r2SCAN+U gives orthorhombic LaMnFeO5 (space group No. 55) a mean Bader basin volume (La) of 17.4 Å³, a mean Bader basin volume (Mn) of 6.7 Å³, a mean Bader basin volume (Fe) of 9.0 Å³ and a mean Bader basin volume (O) of 12.7 Å³. r2SCAN+rVV10 predicts that trigonal Cd2GeBr6 (space group No. 162) has a mean Bader basin volume (Cd) of 16.9 Å³, a mean Bader basin volume (Ge) of 17.5 Å³ and a mean Bader basin volume (Br) of 34.7 Å³. r²SCAN predicts that triclinic Au9InBi2 (space group No. 2) has a mean Bader basin volume (Au) of 20.5 Å³, a mean Bader basin volume (In) of 17.5 Å³ and a mean Bader basin volume (Bi) of 23.2 Å³. r²SCAN predicts that cubic Co22B6Sb (space group No. 225) has a mean Bader basin volume (Co) of 10.3 Å³, a mean Bader basin volume (B) of 7.6 Å³ and a mean Bader basin volume (Sb) of 15.0 Å³. r2SCAN+rVV10 predicts that trigonal Cs3Sr2PbBr9 (space group No. 164) has a mean Bader basin volume (Cs) of 45.7 Å³, a mean Bader basin volume (Sr) of 18.4 Å³, a mean Bader basin volume (Pb) of 23.7 Å³ and a mean Bader basin volume (Br) of 45.7 Å³. r²SCAN gives tetragonal ZrIr2Zn (space group No. 123) a mean Bader basin volume (Zr) of 11.4 Å³, a mean Bader basin volume (Ir) of 19.7 Å³ and a mean Bader basin volume (Zn) of 11.2 Å³. r²SCAN gives tetragonal La2Ir3ZnAl4 (space group No. 115) a mean Bader basin volume (La) of 21.0 Å³, a mean Bader basin volume (Ir) of 32.9 Å³, a mean Bader basin volume (Zn) of 18.5 Å³ and a mean Bader basin volume (Al) of 7.9 Å³. r2SCAN+rVV10 gives monoclinic Ba3Pd4Sb4 (space group No. 12) a mean Bader basin volume (Ba) of 27.0 Å³, a mean Bader basin volume (Pd) of 24.4 Å³ and a mean Bader basin volume (Sb) of 29.9 Å³. r²SCAN predicts that monoclinic Hf3Zr2In2 (space group No. 12) has a mean Bader basin volume (Hf) of 21.0 Å³, a mean Bader basin volume (Zr) of 19.3 Å³ and a mean Bader basin volume (In) of 26.7 Å³. r²SCAN gives Mg4Ir2GaSi (space group P-6m2) a mean Bader basin volume (Mg) of 6.3 Å³, a mean Bader basin volume (Ir) of 37.3 Å³, a mean Bader basin volume (Ga) of 17.9 Å³ and a mean Bader basin volume (Si) of 18.6 Å³. r²SCAN predicts that monoclinic Zr2Au6In (space group No. 12) has a mean Bader basin volume (Zr) of 13.3 Å³, a mean Bader basin volume (Au) of 21.1 Å³ and a mean Bader basin volume (In) of 16.1 Å³. r²SCAN predicts that monoclinic Ga5Sn2 (space group No. 12) has a mean Bader basin volume (Ga) of 19.8 Å³ and a mean Bader basin volume (Sn) of 26.5 Å³. r²SCAN predicts that monoclinic Ni2Sb3Te (space group No. 6) has a mean Bader basin volume (Ni) of 13.8 Å³, a mean Bader basin volume (Sb) of 24.9 Å³ and a mean Bader basin volume (Te) of 27.0 Å³. r²SCAN predicts that monoclinic Sr2AuSi (space group No. 11) has a mean Bader basin volume (Sr) of 21.9 Å³, a mean Bader basin volume (Au) of 37.7 Å³ and a mean Bader basin volume (Si) of 35.3 Å³. r²SCAN predicts that tetragonal Rh2NbIn (space group No. 123) has a mean Bader basin volume (Rh) of 17.9 Å³, a mean Bader basin volume (Nb) of 13.4 Å³ and a mean Bader basin volume (In) of 15.2 Å³. r²SCAN gives monoclinic TlBSe3 (space group No. 9) a mean Bader basin volume (Tl) of 31.8 Å³, a mean Bader basin volume (B) of 6.5 Å³ and a mean Bader basin volume (Se) of 29.1 Å³. r2SCAN+rVV10 predicts that Hg2NbF6 (space group P-31m) has a mean Bader basin volume (Hg) of 26.4 Å³, a mean Bader basin volume (Nb) of 8.5 Å³ and a mean Bader basin volume (F) of 14.0 Å³. r²SCAN gives Pd7Pt2In3 (space group Fmmm) a mean Bader basin volume (Pd) of 16.1 Å³, a mean Bader basin volume (Pt) of 18.5 Å³ and a mean Bader basin volume (In) of 14.4 Å³. r²SCAN gives orthorhombic Zr2Au4Al3 (space group No. 64) a mean Bader basin volume (Zr) of 15.5 Å³, a mean Bader basin volume (Au) of 26.9 Å³ and a mean Bader basin volume (Al) of 7.3 Å³. r2SCAN+U predicts that triclinic MgMn2(PO4)2F2 (space group No. 1) has a mean Bader basin volume (Mg) of 5.2 Å³, a mean Bader basin volume (Mn) of 7.8 Å³, a mean Bader basin volume (P) of 2.8 Å³, a mean Bader basin volume (O) of 15.2 Å³ and a mean Bader basin volume (F) of 13.7 Å³. r²SCAN predicts that hexagonal YMgZn (space group No. 189) has a mean Bader basin volume (Y) of 18.9 Å³, a mean Bader basin volume (Mg) of 9.5 Å³ and a mean Bader basin volume (Zn) of 39.5 Å³. r²SCAN gives tetragonal YbPd2SiP (space group No. 107) a mean Bader basin volume (Yb) of 15.2 Å³, a mean Bader basin volume (Pd) of 17.8 Å³, a mean Bader basin volume (Si) of 12.6 Å³ and a mean Bader basin volume (P) of 19.6 Å³. r²SCAN predicts that K2TlF5 (space group Pnma) has a mean Bader basin volume (K) of 18.1 Å³, a mean Bader basin volume (Tl) of 14.6 Å³ and a mean Bader basin volume (F) of 15.0 Å³. r2SCAN+U gives tetragonal CoTaWO6 (space group No. 102) a mean Bader basin volume (Co) of 9.1 Å³, a mean Bader basin volume (Ta) of 9.0 Å³, a mean Bader basin volume (W) of 9.7 Å³ and a mean Bader basin volume (O) of 12.3 Å³. r²SCAN gives orthorhombic MgPtAl3 (space group No. 62) a mean Bader basin volume (Mg) of 7.4 Å³, a mean Bader basin volume (Pt) of 39.4 Å³ and a mean Bader basin volume (Al) of 14.0 Å³. r2SCAN+rVV10 gives orthorhombic ordered Cs0.75Li0.25Br (space group No. 62) a mean Bader basin volume (Cs) of 39.2 Å³, a mean Bader basin volume (Li) of 3.7 Å³ and a mean Bader basin volume (Br) of 44.5 Å³. r2SCAN+rVV10 gives triclinic C9H14Br4 (space group No. 2) a mean Bader basin volume (C) of 7.8 Å³, a mean Bader basin volume (H) of 6.2 Å³ and a mean Bader basin volume (Br) of 34.6 Å³. r²SCAN gives cubic Y2AgHg (space group No. 225) a mean Bader basin volume (Y) of 17.1 Å³, a mean Bader basin volume (Ag) of 30.0 Å³ and a mean Bader basin volume (Hg) of 34.3 Å³. r²SCAN predicts that CuGa5 (space group Cmmm) has a mean Bader basin volume (Cu) of 13.3 Å³ and a mean Bader basin volume (Ga) of 18.3 Å³. r²SCAN predicts that orthorhombic SrCo4In6 (space group No. 42) has a mean Bader basin volume (Sr) of 19.1 Å³, a mean Bader basin volume (Co) of 15.2 Å³ and a mean Bader basin volume (In) of 24.3 Å³. r²SCAN predicts that Ba2TiNbS6 (space group R-3m) has a mean Bader basin volume (Ba) of 26.4 Å³, a mean Bader basin volume (Ti) of 8.9 Å³, a mean Bader basin volume (Nb) of 11.9 Å³ and a mean Bader basin volume (S) of 26.5 Å³. r²SCAN gives orthorhombic Hf3Pd4Ge2Si2 (space group No. 71) a mean Bader basin volume (Hf) of 14.4 Å³, a mean Bader basin volume (Pd) of 17.5 Å³, a mean Bader basin volume (Ge) of 19.7 Å³ and a mean Bader basin volume (Si) of 13.1 Å³.